Relaxed structures from a DFT study of these cases:
- the reaction Cu(acnac)* + Cl* + Hacnac(g) → Cu(acnac)2* + HCl(g) (acnac = 4-iminopent-2-en-2-olate) at a top Cu atom (originally bonded to 4 Cl) on CuCl2(001)
- the reaction Cu(acnac)2* → Cu vacancy + Cu(acnac)2(g) (acnac = 4-iminopent-2-en-2-olate) at a top Cu atom (originally bonded to 4 Cl) on CuCl2(001)
- the reaction Cu* + 2 Cl* → Cu vacancy + CuCl2(g) at a top Cu atom (originally bonded to 4 Cl) on CuCl2(001)
- the reaction Cu* + 2 Cl* + 2 Hacnac(g) → Cu vacancy + Cu(acnac)2(g) + 2 HCl(g) (acnac = 4-iminopent-2-en-2-olate) at a top Cu atom (originally bonded to 4 Cl) on CuCl2(001)
- the etch reaction CuCl2(s) + 2 Hacnac(g) → Cu(acnac)2(g) + 2 HCl(g) (acnac = 4-iminopent-2-en-2-olate) of bulk CuCl2 (C2/m)
- a top Cu atom (originally bonded to 4 Cl) carrying 1 acnac (the surface has 1 Cl fewer; acnac = 4-iminopent-2-en-2-olate) on CuCl2(001)
- a top Cu atom (originally bonded to 4 Cl) carrying 2 acnac (the surface has 2 Cl fewer; acnac = 4-iminopent-2-en-2-olate) on CuCl2(001)

They can include metastable forms and reference structures, such as a clean host or a free molecule. Learned potentials proposed many of the starting structures, and made any amorphous part.

A slab (C10Cl58Cu30H16N2O2, net moment 28 μB), relaxed in r2SCAN+rVV10 with the first 30 atoms held:
118
Lattice="13.0369 0 0 -2.5868 12.7777 0 0 0 27.5" pbc="T T F"
Cl 9.778 0.508 6
Cl 6.129 1.36 6
Cl 2.48 2.212 6.001
Cl 11.868 3.064 6
Cl 8.219 3.916 6
Cl 4.57 4.767 6.001
Cl 0.921 5.619 6
Cl 10.309 6.471 6
Cl 6.66 7.323 6.001
Cl 3.011 8.175 6
Cl -0.638 9.027 6
Cl 8.75 9.879 6
Cl 5.101 10.73 6
Cl 1.452 11.582 6
Cl -2.197 12.434 6.001
Cu 4.473 0.582 7.36
Cu 0.824 1.434 7.36
Cu 10.212 2.286 7.36
Cu 6.563 3.138 7.36
Cu 2.914 3.989 7.36
Cu -0.735 4.841 7.36
Cu 8.653 5.693 7.36
Cu 5.004 6.545 7.36
Cu 1.355 7.397 7.36
Cu 10.743 8.249 7.36
Cu 7.094 9.1 7.36
Cu 3.445 9.952 7.36
Cu -0.204 10.804 7.36
Cu 9.184 11.656 7.36
Cu 5.535 12.508 7.36
Cl 12.202 0.657 8.718
Cl 8.56 1.506 8.715
Cl 4.903 2.362 8.704
Cl 1.242 3.221 8.706
Cl 10.638 4.071 8.718
Cl 6.994 4.917 8.725
Cl 3.355 5.763 8.728
Cl -0.296 6.618 8.718
Cl 9.092 7.468 8.725
Cl 5.445 8.315 8.727
Cl 1.792 9.171 8.723
Cl -1.863 10.029 8.717
Cl 7.528 10.878 8.718
Cl 3.882 11.728 8.72
Cl 0.227 12.582 8.716
Cl 6.997 2.673 11.626
Cl 3.334 3.492 11.558
Cl 4.843 0.219 11.712
Cl 1.188 1.075 11.697
Cl 1.796 7.1 11.745
Cl 11.347 7.89 11.687
Cl 0.209 10.47 11.742
Cl 10.563 2.048 11.775
Cl -0.417 4.587 11.751
Cl 7.457 8.859 11.81
Cl 3.848 9.667 11.816
Cl 9.544 11.337 11.792
Cl 5.947 12.228 11.795
Cl 8.813 5.545 11.959
Cl 5.34 6.423 12.181
Cu 6.774 4.767 12.492
Cu 3.35 5.562 12.526
Cu 9.199 7.677 12.487
Cu 5.313 2.005 13.014
Cu 1.705 2.887 12.995
Cu -1.505 9.719 13.041
Cu 12.569 0.369 13.08
Cu 8.904 1.261 13.134
Cu 0.022 6.349 13.101
Cu 2.127 8.977 13.059
Cu 0.6 12.275 13.072
Cu 11.008 3.791 13.162
Cu 7.824 10.627 13.185
Cu 4.445 11.31 13.277
Cl 5.772 3.803 14.328
Cl 2.115 4.758 14.295
Cl 9.823 8.898 14.321
Cl 3.604 1.311 14.392
Cl 0.04 2.179 14.387
Cl 7.252 0.474 14.498
Cl 9.394 2.996 14.533
Cl 0.557 8.086 14.462
Cl 2.597 10.669 14.515
Cl -1.038 11.459 14.461
Cl 8.378 12.433 14.509
Cl 11.494 5.529 14.552
Cl 6.179 10.029 14.592
H 6.137 7.035 14.961
C 6.188 6.805 16.03
H 6.762 5.892 16.172
H 6.69 7.648 16.505
H 4.911 4.69 16.61
C 4.79 6.677 16.551
H 4.482 8.803 16.55
H 11.57 2.565 16.728
C 4.019 7.844 16.73
N 4.331 5.49 16.845
H 1.035 9.102 17.008
H 4.233 1.017 17.121
Cu 2.599 5.001 17.211
C 2.718 7.8 17.169
H 0.202 5.289 17.348
O 2.009 6.727 17.342
H 2.574 9.929 17.342
O 3.232 3.287 17.357
N 0.843 4.511 17.462
H 2.779 0.095 17.576
C 1.153 2.166 17.646
C 2.525 2.221 17.566
C 11.888 3.148 17.595
C 0.34 3.312 17.56
H 11.372 4.106 17.574
C 1.978 9.046 17.553
C 3.362 0.994 17.772
H 0.678 1.203 17.758
H 11.598 2.595 18.49
H 1.747 8.999 18.619
H 3.709 0.976 18.808

A slab (C10Cl58Cu30H16N2O2, net moment 28 μB), relaxed in r2SCAN+rVV10 with the first 30 atoms held:
118
Lattice="13.0369 0 0 -2.5868 12.7777 0 0 0 27.5" pbc="T T F"
Cl 9.778 0.508 6
Cl 6.129 1.36 6
Cl 2.48 2.212 6.001
Cl 11.868 3.064 6
Cl 8.219 3.916 6
Cl 4.57 4.767 6.001
Cl 0.921 5.619 6
Cl 10.309 6.471 6
Cl 6.66 7.323 6.001
Cl 3.011 8.175 6
Cl -0.638 9.027 6
Cl 8.75 9.879 6
Cl 5.101 10.73 6
Cl 1.452 11.582 6
Cl -2.197 12.434 6.001
Cu 4.473 0.582 7.36
Cu 0.824 1.434 7.36
Cu 10.212 2.286 7.36
Cu 6.563 3.138 7.36
Cu 2.914 3.989 7.36
Cu -0.735 4.841 7.36
Cu 8.653 5.693 7.36
Cu 5.004 6.545 7.36
Cu 1.355 7.397 7.36
Cu 10.743 8.249 7.36
Cu 7.094 9.1 7.36
Cu 3.445 9.952 7.36
Cu -0.204 10.804 7.36
Cu 9.184 11.656 7.36
Cu 5.535 12.508 7.36
Cl 12.202 0.658 8.716
Cl 8.565 1.499 8.72
Cl 4.904 2.362 8.716
Cl 1.252 3.213 8.717
Cl 10.638 4.067 8.719
Cl 7.002 4.91 8.721
Cl 3.335 5.775 8.706
Cl -0.305 6.62 8.714
Cl 9.086 7.475 8.723
Cl 5.446 8.321 8.723
Cl 1.789 9.177 8.716
Cl -1.859 10.028 8.714
Cl 7.536 10.868 8.731
Cl 3.885 11.729 8.723
Cl 0.232 12.583 8.719
Cl 5.292 6.203 11.612
Cl 1.216 1.09 11.748
Cl 7.079 2.61 11.672
Cl 3.276 3.646 11.705
Cl -0.44 4.552 11.745
Cl 1.678 7.101 11.714
Cl 11.219 7.952 11.71
Cl 9.684 11.294 11.721
Cl 4.894 0.23 11.755
Cl 10.587 1.981 11.787
Cl 3.792 9.681 11.753
Cl 0.208 10.53 11.761
Cl 8.779 5.679 11.92
Cl 6.009 12.089 11.853
Cu 6.79 4.747 12.373
Cu 9.184 7.768 12.667
Cl 7.146 8.702 12.652
Cu 5.321 2.075 13.026
Cu 3.659 5.52 13.004
Cu 7.869 10.735 12.984
Cu 12.594 0.29 13.111
Cu 8.93 1.216 13.138
Cu 1.608 2.897 13.052
Cu 0.025 6.333 13.091
Cu -1.425 9.728 13.11
Cu 4.182 11.452 13.07
Cu 0.618 12.296 13.107
Cu 11.007 3.761 13.156
Cu 2.314 8.748 13.196
Cl 5.726 3.947 14.275
Cl 3.694 1.302 14.449
Cl 2 4.692 14.369
Cl 3.986 7.263 14.392
Cl 7.281 0.4 14.49
Cl -0.009 2.093 14.465
Cl 9.369 2.98 14.509
Cl 11.463 5.525 14.514
Cl 0.501 8.105 14.459
Cl 9.968 8.937 14.483
Cl 2.666 10.605 14.543
Cl -0.997 11.508 14.507
Cl 8.312 12.339 14.491
H 8.001 6.13 14.897
C 8.034 6.144 15.992
H 7.777 8.805 16.15
H 8.038 5.111 16.334
H 8.96 6.64 16.278
H 5.113 11.002 16.306
C 6.842 6.904 16.489
C 6.874 8.31 16.472
H 2.75 2.793 16.645
H 6.869 10.918 16.592
H 5.814 5.224 16.802
N 5.804 6.234 16.91
C 5.805 9.076 16.874
C 5.896 10.569 16.931
H -0.719 7.214 17.058
Cu 4.108 6.879 17.207
O 4.646 8.632 17.241
O 3.601 5.126 17.365
H 2.36 8.535 17.411
C 2.397 4.683 17.539
N 2.411 7.526 17.501
C 2.332 3.187 17.572
C 1.298 6.859 17.633
H 0.133 8.675 17.583
H 1.307 2.841 17.682
C 1.266 5.454 17.676
H 0.311 4.96 17.779
C 0.007 7.61 17.769
H 5.719 10.908 17.954
H 2.943 2.812 18.395
H -0.39 7.462 18.776

A molecule (C10CuH16N2O2, net moment 1 μB), relaxed in r2SCAN+rVV10:
31
C10CuH16N2O2
Cu 0.012 0 0.01
O 0.678 -1.694 -0.677
C 0.351 -2.857 -0.256
C 1.021 -3.996 -0.977
C -0.539 -3.126 0.776
C -1.221 -2.142 1.519
C -2.159 -2.611 2.598
N -1.072 -0.86 1.3
H 0.712 -4.967 -0.597
H 0.788 -3.933 -2.042
H 2.103 -3.897 -0.88
H -0.724 -4.161 1.028
H -1.639 -3.271 3.294
H -2.581 -1.775 3.154
H -2.976 -3.187 2.158
H -1.62 -0.258 1.903
O -0.655 1.695 0.696
C -0.341 2.858 0.265
C -1.016 3.996 0.981
C 0.542 3.126 -0.773
C 1.229 2.142 -1.513
C 2.141 2.61 -2.613
N 1.094 0.861 -1.281
H -2.098 3.883 0.897
H -0.723 4.967 0.587
H -0.771 3.948 2.044
H 0.716 4.161 -1.035
H 2.87 3.323 -2.225
H 2.672 1.779 -3.076
H 1.564 3.127 -3.383
H 1.642 0.259 -1.884
